compound; space group; functional; inverse range of the dielectric screening [Å⁻¹]
cubic lutetium pyrogermanate; -; a fit to the RPA's screening (on r2SCAN's bands); 1.50
Ag3AsS4; Pmn21; a fit to the RPA's screening (on r2SCAN's bands); 1.25
orthorhombic GaO3Tm; -; a fit to the RPA's screening (on r2SCAN's bands); 1.48
AlCuTe4Zn2; I-42m; a fit to the RPA's screening (on r2SCAN's bands); 1.17
F6LaNaSr; P3; a fit to the RPA's screening (on r2SCAN's bands); 1.46
orthorhombic samarium aluminate; -; a fit to the RPA's screening (on r2SCAN's bands); 1.46
AgAlHg2Te4; I-42m; a fit to the RPA's screening (on r2SCAN's bands); 1.13
Ag2MgS4Sn; P-42m; a fit to the RPA's screening (on r2SCAN's bands); 1.22
Ca2Hf3O8; C2/m; a fit to the RPA's screening (on r2SCAN's bands); 1.40
fergusonite lanthanum niobate; -; a fit to the RPA's screening (on r2SCAN's bands); 1.42
magnesium chromate (MgCrO4); Cmcm; a fit to the RPA's screening (on r2SCAN's bands); 1.38
Y2Ti2O5S2; I4/mmm; a fit to the RPA's screening (on r2SCAN's bands); 1.35
defect chalcopyrite ZnGa2Te4; I-4; a fit to the RPA's screening (on r2SCAN's bands); 1.15
high-temperature barium metasilicate; -; a fit to the RPA's screening (on r2SCAN's bands); 1.37
La3Se6Y; R-3; a fit to the RPA's screening (on r2SCAN's bands); 1.19
Pb3MoO6; C2/c; a fit to the RPA's screening (on r2SCAN's bands); 1.26
O7TiV2; Pa-3; a fit to the RPA's screening (on r2SCAN's bands); 1.18
Al2SeS2; I41md; a fit to the RPA's screening (on r2SCAN's bands); 1.20
BeTe; F-43m; a fit to the RPA's screening (on r2SCAN's bands); 1.21
monoclinic copper germanium sulfide; -; a fit to the RPA's screening (on r2SCAN's bands); 1.28
AlBeGaTe4; I-4; a fit to the RPA's screening (on r2SCAN's bands); 1.16
breyite (calcium metasilicate); P-1; a fit to the RPA's screening (on r2SCAN's bands); 1.43
AgAl2CuO4; P-6m2; a fit to the RPA's screening (on r2SCAN's bands); 1.41
KInTe2; I4/mcm; a fit to the RPA's screening (on r2SCAN's bands); 1.13